Simulation summary

formula, symmetry, system, functional, remark, result
wurtzite gallium nitride, "P6_3mc, no. 186", "pair made of interstitial H and a Ga-site vacancy, charge +1, spin 3/2, about Cs symmetry, nucleus: Ga with 4 N at 1.93 to 1.95 Å, 1.95 Å from the atom with the most spin, mean of 2 alike", r2SCAN on HSE06 geometries, a state with opposed spins is lower; the ground state is unsure, quadrupole coupling eQVzz/h of ⁶⁹Ga 11.1 MHz; net spin on the atom (in its Voronoi cell) -0.005 electrons
beta-gallium oxide, -, "C atom occupying an O lattice site, charge +1, spin 1/2, on the O site with 3 Ga at a mean 1.87 Å, about Cs symmetry, nucleus: Ga with 5 O at 1.90 to 2.07 Å, 2.99 Å from the atom with the most spin", HSE06, this charge is never the stable one, quadrupole coupling eQVzz/h of ⁶⁹Ga 24.4 MHz; field-gradient asymmetry η 0.44; net spin on the atom (in its Voronoi cell) 0.005 electrons; net s spin on the atom (in its PAW sphere) 0.002 electrons; net p spin on the atom (in its PAW sphere) 0.002 electrons; net d spin on the atom (in its PAW sphere) 0.001 electrons
IGZO, "P2/m, no. 10", "pair made of a Zn-on-Ga antisite and a Zn-on-Ga antisite, Ga and Zn ordered in rows, charge 0, spin 1, about C2h symmetry, nucleus: Ga with 5 O at 1.86 to 2.20 Å, 3.8 Å from the atom with the most spin, mean of 4 alike", HSE06, -, quadrupole coupling eQVzz/h of ⁶⁹Ga 13.2 MHz; field-gradient asymmetry η 0.56; net spin on the atom (in its Voronoi cell) 0.000 electrons; net d spin on the atom (in its PAW sphere) 0.001 electrons